Computed values

compound; case; theory; remark; result
atomic F adsorbed on GaN(0001), with three F for every four top Ga atoms; coverage of 0.95 × 10¹⁴ cm⁻²; r²SCAN+rVV10; "a self-trapped state could be lower; the gap nearly closes, so it's sensitive to the cell and method; the slab has an unscreened polarization field; a bond of the surface opens"; "sum of the net atomic Bader charges over the adsorbate -0.77 e; VL shift upon adsorption -0.39 eV; absolute net spin population of the adsorbate from Hirshfeld analysis 0.00 μB"
AlMe2Cl adsorbed on bare anatase TiO2(101); coverage 0.86 per nm², intact; r²SCAN+rVV10; -; "sum of the net atomic Bader charges over the adsorbate 0.13 e; VL shift upon adsorption 0.30 eV"
H2O on 1 ML H-capped 4H-SiC(000-1) (one H atop each top C); molecularly adsorbed at 1.02 per nm²; r²SCAN+rVV10; -; "sum of the net atomic Bader charges over the adsorbate -0.02 e; VL shift upon adsorption 0.24 eV"
pyridine adsorbed on bare cubic TaN(100), distorted; coverage 0.65 per nm², intact; r²SCAN+rVV10; "the thin slab distorts; the surface is metastable, as it has a lower form"; "sum of the net atomic Bader charges over the adsorbate -1.06 e; adsorption-induced work function change -0.02 eV"
atomic F adsorbed on Si(111), with one F on each top Si atom; coverage of 0.87 × 10¹⁴ cm⁻²; r²SCAN+rVV10; "an idealized termination; a bond of the surface opens"; "sum of the net atomic Bader charges over the adsorbate -0.86 e; VL shift upon adsorption 0.04 eV; absolute net spin population of the adsorbate from Hirshfeld analysis 0.01 μB"
MoF6 adsorption complex on an isolated two-dimensional WSe2 single layer; molecularly adsorbed at 0.66 per nm²; r²SCAN+rVV10; the gap nearly closes, so it's sensitive to the cell and method; "sum of the net atomic Bader charges over the adsorbate -0.23 e; VL shift upon adsorption 0.48 eV"
cyclic C(CC)CHCHC(CH2)CHCH adsorbed on the Ru(0001) surface; -; rev-vdW-DF2; -; "Bader net charge Q_ads -1.20 e; ΔWF on adsorption, 1.02 nm² per adsorbate -0.94 eV; highest unscaled harmonic adsorbate frequency ω_max 3065 cm⁻¹"
CH3O on Si/Ti-terminated Ti5Si3(0001); -; rev-vdW-DF2; the program warned about an electronic state; "Bader net charge Q_ads -0.71 e; ΔWF on adsorption, 1.44 nm² per adsorbate -0.40 eV; highest unscaled harmonic adsorbate frequency ω_max 2981 cm⁻¹"
HI on unpassivated NiSi(010) in Pnma notation (short axis = b); molecularly adsorbed at 0.89 per nm²; r²SCAN+rVV10; "the thin slab distorts; at best metastable, as a reacted form is lower in r2SCAN+rVV10"; "sum of the net atomic Bader charges over the adsorbate 0.06 e; adsorption-induced work function change -0.46 eV"
boron adatom on the (110) surface of tungsten; -; rev-vdW-DF2; -; "Bader net charge Q_ads -0.75 e; ΔWF on adsorption, 1.14 nm² per adsorbate 0.10 eV; highest unscaled harmonic adsorbate frequency ω_max 620 cm⁻¹"
CH3CH(CH3)NCHCH adsorbed on Si-terminated NiSi2(111); -; rev-vdW-DF2; -; "Bader net charge Q_ads -1.37 e; ΔWF on adsorption, 1.15 nm² per adsorbate -0.55 eV; highest unscaled harmonic adsorbate frequency ω_max 3038 cm⁻¹"
F adatom on Mo(110) precovered with 10.7 C atoms per nm²; 1.12 nm² of surface per periodic cell; rev-vdW-DF2; "the surface itself rearranges; the layer rearranges into a lower form than its reference; may include a further rebuilding of the surface"; "Bader net charge Q_ads -0.63 e; work function change upon adsorption, ΔΦ 0.37 eV; highest unscaled harmonic adsorbate frequency ω_max 566 cm⁻¹"
Cl2 on substrate-free graphene; molecularly adsorbed at 0.77 per nm²; r²SCAN+rVV10; -; "sum of the net atomic Bader charges over the adsorbate -0.05 e; adsorption-induced work function change 0.28 eV"
CCCCC surface species on an Al3Ta(110) slab with aluminum termination; -; rev-vdW-DF2; -; "Bader net charge Q_ads -4.40 e; ΔWF on adsorption, 1.4 nm² per adsorbate 0.32 eV; highest unscaled harmonic adsorbate frequency ω_max 1679 cm⁻¹"
CH2CHCHC surface species on a NbSi2(10-12) slab with silicon termination; -; rev-vdW-DF2; -; "Bader net charge Q_ads -2.05 e; ΔWF on adsorption, 1.53 nm² per adsorbate -0.31 eV; highest unscaled harmonic adsorbate frequency ω_max 3050 cm⁻¹"
thiophene adsorbed on α-cristobalite SiO2(101) with 2.4 OSiMe3 and 2.4 OH per nm²; molecularly adsorbed at 0.61 per nm²; r²SCAN+rVV10; one of several forms of this termination; "sum of the net atomic Bader charges over the adsorbate 0.03 e; VL shift upon adsorption -0.05 eV"
Sn(NMe2)4 adsorbed on AlN(0001), with NH2 on three in four of the top Al atoms and NH3 on the rest; coverage 1.00 per nm², intact; r²SCAN+rVV10; the slab has an unscreened polarization field; "sum of the net atomic Bader charges over the adsorbate 0.00 e; VL shift upon adsorption -0.11 eV"
NH3 adsorbed on GaAs(100)-(2×2), ending in As-S pairs; molecularly adsorbed at 0.78 per nm²; r²SCAN+rVV10; -; "sum of the net atomic Bader charges over the adsorbate 0.13 e; VL shift upon adsorption -0.44 eV"
SiCl2 on fluorinated monoclinic HfO2(-111) with 18.3 F/nm²; molecularly adsorbed at 0.76 per nm²; r²SCAN+rVV10; the surface is metastable, as it has a lower form; "sum of the net atomic Bader charges over the adsorbate 0.05 e; VL shift upon adsorption 0.31 eV"
CH3CHC adsorbed on Pt(111); -; rev-vdW-DF2; -; "Bader net charge Q_ads -0.07 e; ΔWF on adsorption, 1.29 nm² per adsorbate -0.56 eV; highest unscaled harmonic adsorbate frequency ω_max 3020 cm⁻¹"
SiH3SiHSiH3 adsorbed on Si-terminated C54-TiSi2(111) precovered with 17.6 Ti per nm²; 1.36 nm² cell; rev-vdW-DF2; an adsorbed state may be short-lived; "Bader net charge Q_ads -1.35 e; work function change upon adsorption, ΔΦ 0.10 eV; highest unscaled harmonic adsorbate frequency ω_max 2145 cm⁻¹"
CH3CCHC adsorbed on Al/Ir-terminated IrAl(110); -; rev-vdW-DF2; -; "Bader net charge Q_ads -0.35 e; ΔWF on adsorption, 1.02 nm² per adsorbate -0.69 eV; highest unscaled harmonic adsorbate frequency ω_max 3041 cm⁻¹"
atomic F adsorbed on bare Cu2O(111); coverage 0.81 per nm²; r²SCAN+rVV10; "the gap nearly closes, so it's sensitive to the cell and method; distant slab atoms move, so it may depend on the cell's size; the surface is metastable, as it has a lower form"; "sum of the net atomic Bader charges over the adsorbate -0.71 e; VL shift upon adsorption 0.40 eV; absolute net spin population of the adsorbate from Hirshfeld analysis 0.03 μB"
adsorbed CH3CH(C)NC(CH3)O on Co(0001); -; rev-vdW-DF2; -; "Bader net charge Q_ads -0.96 e; ΔWF on adsorption, 0.85 nm² per adsorbate -1.12 eV; highest unscaled harmonic adsorbate frequency ω_max 3058 cm⁻¹"
AlMe2Cl adsorbed on Ge(100)-(2×1), with one OH and one H on each dimer, and every OH on the same side of the row; molecularly adsorbed at 0.78 per nm²; r²SCAN+rVV10; -; "sum of the net atomic Bader charges over the adsorbate 0.03 e; VL shift upon adsorption 0.47 eV"
atomic F adsorbed on a free monolayer of MoSe2; coverage 0.66 per nm²; r²SCAN+rVV10; -; "sum of the net atomic Bader charges over the adsorbate -0.58 e; VL shift upon adsorption 0.33 eV; absolute net spin population of the adsorbate from Hirshfeld analysis 0.26 μB"
cyclo[CH(SiH)CHCHCHCH] adsorbed on Ni-terminated δ-Ni2Si(100) (axes b < a < c); -; rev-vdW-DF2; -; "Bader net charge Q_ads -0.01 e; ΔWF on adsorption, 1.05 nm² per adsorbate -0.74 eV; highest unscaled harmonic adsorbate frequency ω_max 3099 cm⁻¹"
RuCp2 adsorbed on fluorinated β-Ga2O3(010), with 2.9 terminal F and 8.7 bridging F per nm²; molecularly adsorbed at 0.73 per nm²; r²SCAN+rVV10; "the surface is metastable, as it has a lower form; a bond of the surface opens"; "sum of the net atomic Bader charges over the adsorbate 0.68 e; VL shift upon adsorption -1.76 eV"
SiH3SiH2 adsorbed on Si-terminated tetragonal MoSi2(112) precovered with 4.0 N(CH3)2 per nm²; 1.24 nm² of surface per periodic cell; rev-vdW-DF2; -; "Bader net charge Q_ads -0.09 e; work function change upon adsorption, ΔΦ 0.26 eV; highest unscaled harmonic adsorbate frequency ω_max 2153 cm⁻¹"
HCOOH adsorbate on a clean TiN(100) substrate; molecularly adsorbed at 0.86 per nm²; r²SCAN+rVV10; "the program warned about an electronic state; at best metastable, as a reacted form is lower in r2SCAN+rVV10"; "sum of the net atomic Bader charges over the adsorbate -0.15 e; adsorption-induced work function change -0.06 eV"
Si(NMe2)4 adsorbed on bare Cu(111); molecularly adsorbed at 1.14 per nm²; r²SCAN+rVV10; -; "sum of the net atomic Bader charges over the adsorbate 0.01 e; adsorption-induced work function change -1.10 eV"
HCOO on CH3C-precovered Rh(111) (4.0 CH3C/nm²); 1.01 nm² of surface per periodic cell; rev-vdW-DF2; -; "Bader net charge Q_ads -0.58 e; work function change upon adsorption, ΔΦ -0.08 eV; highest unscaled harmonic adsorbate frequency ω_max 2901 cm⁻¹"